Simulation summary

When the reaction CH3C(O)CHCHC(CC)CC* → CH2C(O)CHCHC(CC)CC* + H* on Ru(10-11) is calculated with harmonic transition-state theory on rev-vdW-DF2 (remark: this method missed its lab check on barriers; the barrier may be far too high, as the path may not begin at the reactant's lowest pose), the log10 of the forward rate constant in s⁻¹ at 200 °C is 7.8, the log10 of the forward rate constant in s⁻¹ at 300 °C is 8.7, the log10 of the forward rate constant in s⁻¹ at 400 °C is 9.3 and the log10 kb (s⁻¹ per site, unit coverages) at 300 °C is 4.1.

We ran harmonic transition-state theory on r2SCAN+rVV10//rev-vdW-DF2 on the bond-breaking step that turns adsorbed AlCl2 into adsorbed AlCl plus chlorine adatom on Al/Ir-terminated IrAl(110) (remark: the same calculation in rev-vdW-DF2 missed its lab check on barriers) and found that its log10 of the forward rate constant in s⁻¹ at 200 °C is 10.2, its log10 of the forward rate constant in s⁻¹ at 300 °C is 10.6, its log10 of the forward rate constant in s⁻¹ at 400 °C is 10.9 and its log10 kb (s⁻¹ per site, unit coverages) at 300 °C is 10.8.

When the reaction CH3CH2CH2CH2* → CH3CH2CH2CH* + H* on Co/Si-terminated CoSi(100) is calculated with harmonic transition-state theory on optB88-vdW//rev-vdW-DF2 (remark: the same calculation in rev-vdW-DF2 missed its lab check on barriers), the log10 of the forward rate constant in s⁻¹ at 200 °C is 7.4, the log10 of the forward rate constant in s⁻¹ at 300 °C is 8.3, the log10 of the forward rate constant in s⁻¹ at 400 °C is 9.0 and the log10 kb (s⁻¹ per site, unit coverages) at 300 °C is 12.0.

We ran harmonic transition-state theory on optB88-vdW//rev-vdW-DF2 on CH3C(CH)CH* → CH3CCH* + CH* on Al/Rh-terminated RhAl(110) (remark: the same calculation in rev-vdW-DF2 missed its lab check on barriers; the saddle has no imaginary mode on a rigid slab; the barrier may be too low, as DFT didn't follow the whole path) and found that its log10 of the forward rate constant in s⁻¹ at 200 °C is 1.3, its log10 of the forward rate constant in s⁻¹ at 300 °C is 3.4, its log10 of the forward rate constant in s⁻¹ at 400 °C is 4.9 and its log10 kb (s⁻¹ per site, unit coverages) at 300 °C is 3.4.

We ran harmonic transition-state theory on r2SCAN+rVV10//rev-vdW-DF2 on the reaction CHNH* → CH* + NH* on Mo(110) (remark: the same calculation in rev-vdW-DF2 missed its lab check on barriers) and found that its log10 of the forward rate constant in s⁻¹ at 200 °C is 5.8, its log10 of the forward rate constant in s⁻¹ at 300 °C is 7.1, its log10 of the forward rate constant in s⁻¹ at 400 °C is 8.0 and its log10 kb (s⁻¹ per site, unit coverages) at 300 °C is -4.4.

We ran harmonic transition-state theory on optB88-vdW//rev-vdW-DF2 on the reaction SiI3OC(CH3)(CHC(CH3)(O))* → acac* + SiI3* on Si-terminated CoSi2(111) (acac: acetylacetonate) (remark: the same calculation in rev-vdW-DF2 missed its lab check on barriers; a lower, chelated state may have been missed; only an estimate, as no saddle converged) and found that its log10 of the forward rate constant in s⁻¹ at 200 °C is 6.6, its log10 of the forward rate constant in s⁻¹ at 300 °C is 7.9 and its log10 of the forward rate constant in s⁻¹ at 400 °C is 8.8.

We ran harmonic transition-state theory on RPBE//rev-vdW-DF2 on the bond scission of adsorbed SiH3SiH2 that gives SiH3* and SiH2* on the Si-terminated (110) surface of Mo5Si3 and found that its log10 of the forward rate constant in s⁻¹ at 200 °C is 4.3, its log10 of the forward rate constant in s⁻¹ at 300 °C is 5.5, its log10 of the forward rate constant in s⁻¹ at 400 °C is 6.4 and its log10 kb (s⁻¹ per site, unit coverages) at 300 °C is 1.9.

When the decomposition CH3NC(CH2)NCH3* → CH3NC(CH2)NCH2* + H* over MnP-structured RhSi (011), Si termination, axes b < a < c is calculated with harmonic transition-state theory on r2SCAN+rVV10//rev-vdW-DF2 (remark: the same calculation in rev-vdW-DF2 missed its lab check on barriers), the log10 of the forward rate constant in s⁻¹ at 200 °C is 3.0, the log10 of the forward rate constant in s⁻¹ at 300 °C is 4.7, the log10 of the forward rate constant in s⁻¹ at 400 °C is 5.8 and the log10 kb (s⁻¹ per site, unit coverages) at 300 °C is 8.7.

When the reaction AlH2(CH2CHCH2)* → AlH(CH2CHCH2)* + H* on Al/Ni-terminated NiAl(110) is calculated with harmonic transition-state theory on RPBE//rev-vdW-DF2, the log10 of the forward rate constant in s⁻¹ at 200 °C is 13.0, the log10 of the forward rate constant in s⁻¹ at 300 °C is 13.1, the log10 of the forward rate constant in s⁻¹ at 400 °C is 13.1, the log10 kb (s⁻¹ per site, unit coverages) at 300 °C is 10.4 and the log10 of the reactive uptake coefficient per gas-surface collision at T = 300 °C is 0.0.

When the surface reaction cyclo[CH2CH2CHCHCH](ads) → CpH(ads) + H(ads) on Ni(111) is calculated with harmonic transition-state theory on optB88-vdW//rev-vdW-DF2 (remark: the same calculation in rev-vdW-DF2 missed its lab check on barriers), the log10 of the forward rate constant in s⁻¹ at 200 °C is 9.3, the log10 of the forward rate constant in s⁻¹ at 300 °C is 9.9, the log10 of the forward rate constant in s⁻¹ at 400 °C is 10.4 and the log10 kb (s⁻¹ per site, unit coverages) at 300 °C is 7.2.

We ran harmonic transition-state theory on RPBE//rev-vdW-DF2 on MoCl5* + SiI3* -> MoCl4* + SiClI3* on Si-terminated Mo3Si (110) and found that its log10 of the forward rate constant in site⁻¹ s⁻¹ at 200 °C and unit coverages is 1.5, its log10 of the forward rate constant in site⁻¹ s⁻¹ at 300 °C and unit coverages is 3.5, its log10 of the forward rate constant in site⁻¹ s⁻¹ at 400 °C and unit coverages is 4.8 and its log10 kb (s⁻¹ per site, unit coverages) at 300 °C is 3.6.

We ran harmonic transition-state theory on optB88-vdW//rev-vdW-DF2 on the bond-breaking step that turns adsorbed Al(C2H5)Cl into adsorbed Al(C2H5) plus chlorine adatom on Al/Co-terminated CoAl(110) (remark: the same calculation in rev-vdW-DF2 missed its lab check on barriers) and found that its log10 of the forward rate constant in s⁻¹ at 200 °C is 10.6, its log10 of the forward rate constant in s⁻¹ at 300 °C is 10.9, its log10 of the forward rate constant in s⁻¹ at 400 °C is 11.1 and its log10 kb (s⁻¹ per site, unit coverages) at 300 °C is 9.8.

We ran harmonic transition-state theory on RPBE//rev-vdW-DF2 on *IrH(CO)2 → *Ir(CO)2 + *H over Ir(111) and found that its log10 of the forward rate constant in s⁻¹ at 200 °C is 9.5, its log10 of the forward rate constant in s⁻¹ at 300 °C is 10.0, its log10 of the forward rate constant in s⁻¹ at 400 °C is 10.4 and its log10 kb (s⁻¹ per site, unit coverages) at 300 °C is 9.9.

When dissociation of adsorbed BBB into B2* and B* on Al-terminated Al3Ti(110) is calculated with harmonic transition-state theory on r2SCAN+rVV10//rev-vdW-DF2 (remark: the same calculation in rev-vdW-DF2 missed its lab check on barriers; the surface itself rearranges; the saddle has no imaginary mode on a rigid slab), the log10 of the forward rate constant in s⁻¹ at 200 °C is -1.4, the log10 of the forward rate constant in s⁻¹ at 300 °C is 1.2, the log10 of the forward rate constant in s⁻¹ at 400 °C is 2.9 and the log10 kb (s⁻¹ per site, unit coverages) at 300 °C is 7.6.

When the reaction WF* → W* + F* on Si-terminated tetragonal WSi2(112) is calculated with harmonic transition-state theory on r2SCAN+rVV10//rev-vdW-DF2 (remark: the same calculation in rev-vdW-DF2 missed its lab check on barriers), the log10 of the forward rate constant in s⁻¹ at 200 °C is 0.9, the log10 of the forward rate constant in s⁻¹ at 300 °C is 2.9, the log10 of the forward rate constant in s⁻¹ at 400 °C is 4.3 and the log10 kb (s⁻¹ per site, unit coverages) at 300 °C is 7.6.

We ran harmonic transition-state theory on optB88-vdW//rev-vdW-DF2 on cyclo[CH(SiH)CHCHCHCH]* -> (Cp)* + SiH* on Ni/Si-terminated NiSi(111) (remark: the same calculation in rev-vdW-DF2 missed its lab check on barriers) and found that its log10 of the forward rate constant in s⁻¹ at 200 °C is 9.5, its log10 of the forward rate constant in s⁻¹ at 300 °C is 10.3, its log10 of the forward rate constant in s⁻¹ at 400 °C is 10.9 and its log10 kb (s⁻¹ per site, unit coverages) at 300 °C is 1.8.

We ran harmonic transition-state theory on RPBE//rev-vdW-DF2 on dissociation of adsorbed SiF2N(CH3)2 into SiFN(CH3)2* and F* on Si-terminated TaSi2(10-12) and found that its log10 of the forward rate constant in s⁻¹ at 200 °C is 0.9, its log10 of the forward rate constant in s⁻¹ at 300 °C is 3.0, its log10 of the forward rate constant in s⁻¹ at 400 °C is 4.5 and its log10 kb (s⁻¹ per site, unit coverages) at 300 °C is 7.9.

We ran harmonic transition-state theory on rev-vdW-DF2 on the reaction Ta((CH3)3CN)(N(CH3)2)(NH)* → Ta((CH3)3CN)(N(CH3)2)N* + H* on N-terminated ε-TaN(10-11) (remark: this method missed its lab check on barriers) and found that its log10 of the forward rate constant in s⁻¹ at 200 °C is 2.8, its log10 of the forward rate constant in s⁻¹ at 300 °C is 4.4, its log10 of the forward rate constant in s⁻¹ at 400 °C is 5.6 and its log10 kb (s⁻¹ per site, unit coverages) at 300 °C is -0.8.

When the elementary step CH3C(O)NCH2* + O* → CH3C(O)NCH* + OH* on Co(0001) is calculated with harmonic transition-state theory on r2SCAN+rVV10//rev-vdW-DF2 (remark: the same calculation in rev-vdW-DF2 missed its lab check on barriers), the log10 of the forward rate constant in site⁻¹ s⁻¹ at 200 °C and unit coverages is 4.9, the log10 of the forward rate constant in site⁻¹ s⁻¹ at 300 °C and unit coverages is 6.3, the log10 of the forward rate constant in site⁻¹ s⁻¹ at 400 °C and unit coverages is 7.4 and the log10 kb (s⁻¹ per site, unit coverages) at 300 °C is 5.8.

We ran harmonic transition-state theory on rev-vdW-DF2 on transfer of one H atom from adsorbed cyclo[C(CHCH3)CCHCHCH] to the surface, giving cyclo[C(CCH3)CCHCHCH]*, on the silicon-terminated (111) facet of NiSi2 (remark: this method missed its lab check on barriers) and found that its log10 of the forward rate constant in s⁻¹ at 200 °C is 1.9, its log10 of the forward rate constant in s⁻¹ at 300 °C is 3.9, its log10 of the forward rate constant in s⁻¹ at 400 °C is 5.3 and its log10 kb (s⁻¹ per site, unit coverages) at 300 °C is 6.5.

When the elementary step cyclo[CCCH2CH2CCHCHCH2]* + O* -> cyclo[CCCH2CHCCHCHCH2]* + OH* on the Rh(211) surface is calculated with harmonic transition-state theory on optB88-vdW//rev-vdW-DF2 (remark: the same calculation in rev-vdW-DF2 missed its lab check on barriers), the log10 of the forward rate constant in site⁻¹ s⁻¹ at 200 °C and unit coverages is 0.8, the log10 of the forward rate constant in site⁻¹ s⁻¹ at 300 °C and unit coverages is 3.0, the log10 of the forward rate constant in site⁻¹ s⁻¹ at 400 °C and unit coverages is 4.5 and the log10 kb (s⁻¹ per site, unit coverages) at 300 °C is 0.9.

We ran harmonic transition-state theory on r2SCAN+rVV10//rev-vdW-DF2 on the reaction Al(CH3CH(CH2)CH3)I* → AlI* + CH3CH(CH2)CH3* on Al-terminated θ-CuAl2(001) (remark: the same calculation in rev-vdW-DF2 missed its lab check on barriers) and found that its log10 of the forward rate constant in s⁻¹ at 200 °C is 5.4, its log10 of the forward rate constant in s⁻¹ at 300 °C is 6.7, its log10 of the forward rate constant in s⁻¹ at 400 °C is 7.5 and its log10 kb (s⁻¹ per site, unit coverages) at 300 °C is 9.3.

When the reaction Cu(dmap)2* → Cu(dmap)* + dmap* on Cu(111) (dmap: 1-dimethylamino-2-propoxide) is calculated with harmonic transition-state theory on optB88-vdW//rev-vdW-DF2 (remark: the same calculation in rev-vdW-DF2 missed its lab check on barriers; the saddle has no imaginary mode on a rigid slab), the log10 of the forward rate constant in s⁻¹ at 200 °C is 9.3, the log10 of the forward rate constant in s⁻¹ at 300 °C is 9.8, the log10 of the forward rate constant in s⁻¹ at 400 °C is 10.2, the log10 kb (s⁻¹ per site, unit coverages) at 300 °C is 7.3 and the log10 of the reactive uptake coefficient per gas-surface collision at T = 300 °C is 0.0.

When the reaction Mo((CH3)3CN)2(N(CH3)2)2* → Mo(CH3C(CH2)(CH3)N)((CH3)3CN)(N(CH3)2)2* + H* on Mo/N-terminated β-Mo2N(001) is calculated with harmonic transition-state theory on r2SCAN+rVV10//rev-vdW-DF2 (remark: the same calculation in rev-vdW-DF2 missed its lab check on barriers; the program warned about an electronic state), the log10 of the forward rate constant in s⁻¹ at 200 °C is 5.2, the log10 of the forward rate constant in s⁻¹ at 300 °C is 6.4, the log10 of the forward rate constant in s⁻¹ at 400 °C is 7.2, the log10 kb (s⁻¹ per site, unit coverages) at 300 °C is 3.8 and the log10 of the reactive uptake coefficient per gas-surface collision at T = 300 °C is 0.0.

We ran harmonic transition-state theory on optB88-vdW//rev-vdW-DF2 on CHNH* -> HCN* + H* on δ-Ni2Si(100) with Ni termination, in the b < a < c setting (remark: the same calculation in rev-vdW-DF2 missed its lab check on barriers) and found that its log10 of the forward rate constant in s⁻¹ at 200 °C is -0.4, its log10 of the forward rate constant in s⁻¹ at 300 °C is 2.0, its log10 of the forward rate constant in s⁻¹ at 400 °C is 3.8 and its log10 kb (s⁻¹ per site, unit coverages) at 300 °C is 4.1.

We ran harmonic transition-state theory on r2SCAN+rVV10//rev-vdW-DF2 on the reaction cyclo[C(CH3)CH2CH2CHCH]* → MeCpH* + H* on Pt(111) (MeCpH: 1-methylcyclopentadiene) (remark: the same calculation in rev-vdW-DF2 missed its lab check on barriers) and found that its log10 of the forward rate constant in s⁻¹ at 200 °C is 7.3, its log10 of the forward rate constant in s⁻¹ at 300 °C is 8.3, its log10 of the forward rate constant in s⁻¹ at 400 °C is 9.0 and its log10 kb (s⁻¹ per site, unit coverages) at 300 °C is 3.6.

We ran harmonic transition-state theory on RPBE//rev-vdW-DF2 on the surface reaction SiCl2I(a) → SiClI(a) + Cl(a) on the Si termination of TiSi(210) (unit cell axes b < c < a) and found that its log10 of the forward rate constant in s⁻¹ at 200 °C is 11.4, its log10 of the forward rate constant in s⁻¹ at 300 °C is 11.7, its log10 of the forward rate constant in s⁻¹ at 400 °C is 11.9 and its log10 kb (s⁻¹ per site, unit coverages) at 300 °C is 10.4.